{"formula": "Ge1 Se1", "case": "isolated sheet, +2% biaxial strain in its plane", "xc": "PET-OMat-S (machine-learned potential)", "remark": "doubtful: it relaxed to a cell whose proportions differ from the given one's by over 8%", "frequency of the lowest Γ-point optical mode (negative values denote imaginary frequencies) [cm⁻¹]": 69.37}
{"formula": "ordered Cd0.25Hg0.75Te", "sg": "#115", "xc": "WC", "frequency of the lowest Γ-point optical mode (negative values denote imaginary frequencies) [cm⁻¹]": 26.77}
{"formula": "xenotime YPO4", "case": "on the lattice of LuPO4", "xc": "DFT-PBEsol", "frequency of the lowest Γ-point optical mode (negative values denote imaginary frequencies) [cm⁻¹]": 85.32, "one-third of the trace of the high-frequency dielectric tensor": 3.370, "directionally averaged long-wavelength refractive index": 1.836, "optical anisotropy Δn (n_e − n_o)": 0.102, "measured": "unstrained YPO4 (I41/amd): refractive index 1.72; unstrained YPO4 (xenotime, I41/amd): size of the birefringence 0.095 (at 589 nm)"}
{"formula": "C1b MnAuSb", "xc": "DFT (r2SCAN)", "remark": "not the ground state", "frequency of the lowest Γ-point optical mode (negative values denote imaginary frequencies) [cm⁻¹]": 125.3}
{"formula": "C1 Mo2 N2 Ta1", "sg": "#187", "xc": "PET-OMAD-S (machine-learned potential)", "frequency of the lowest Γ-point optical mode (negative values denote imaginary frequencies) [cm⁻¹]": 132.1}
{"formula": "ordered PbZr0.5Ti0.5O3", "sg": "#160", "xc": "DFT-PBEsol", "frequency of the lowest Γ-point optical mode (negative values denote imaginary frequencies) [cm⁻¹]": -67.25}
{"formula": "ordered Cd0.5Zn0.5", "sg": "#227", "xc": "DFT-PBEsol", "frequency of the lowest Γ-point optical mode (negative values denote imaginary frequencies) [cm⁻¹]": 81.25}
{"formula": "Ba1 O4 Te1", "sg": "#216", "xc": "MACE-MPA-0 (machine-learned potential)", "frequency of the lowest Γ-point optical mode (negative values denote imaginary frequencies) [cm⁻¹]": -193.4}
{"formula": "Mo1 Nb1 W2", "sg": "#99", "xc": "DFT-PBEsol", "frequency of the lowest Γ-point optical mode (negative values denote imaginary frequencies) [cm⁻¹]": 133.9}
{"formula": "TiSiO4", "sg": "Cmmm", "xc": "rigid-ion Morse (force field)", "frequency of the lowest Γ-point optical mode (negative values denote imaginary frequencies) [cm⁻¹]": 39.43}
{"formula": "Cl1 N1 Zr1", "case": "isolated sheet, +1.5% uniaxial strain in its plane, at right angles to a shortest lattice vector, other dimensions held", "xc": "SevenNet-0 (machine-learned potential)", "frequency of the lowest Γ-point optical mode (negative values denote imaginary frequencies) [cm⁻¹]": 99.61}
{"formula": "ordered ZnSe0.5Te0.5", "sg": "#156", "case": "+3% uniaxial strain along [0001]", "xc": "PBE+D3(BJ)", "frequency of the lowest Γ-point optical mode (negative values denote imaginary frequencies) [cm⁻¹]": 45.11}
{"formula": "beta1-PdZn", "case": "+0.8% uniaxial strain along [001]", "xc": "rVV10", "frequency of the lowest Γ-point optical mode (negative values denote imaginary frequencies) [cm⁻¹]": 158.3}
{"formula": "Al2 Pt1", "sg": "#139", "xc": "EAM (force field)", "frequency of the lowest Γ-point optical mode (negative values denote imaginary frequencies) [cm⁻¹]": 164.7}
{"formula": "VTi3Si3Ge", "sg": "Pm", "xc": "PET-OMAD-S (machine-learned potential)", "frequency of the lowest Γ-point optical mode (negative values denote imaginary frequencies) [cm⁻¹]": 67.95}
{"formula": "GeTiO3", "sg": "Pm-3m", "xc": "LAK", "frequency of the lowest Γ-point optical mode (negative values denote imaginary frequencies) [cm⁻¹]": -249.5}